Q: What does DFT-LDA give for a 2D form of PbFI?
A: The CBM depth below vacuum is 4.5 eV.

Q: What does DFT-LDA give for Pb2TaO4 (space group I4/mmm)?
A: The mean density of states in a window of roughly ±0.2 eV centred on E_F is 0.358 states/eV per atom.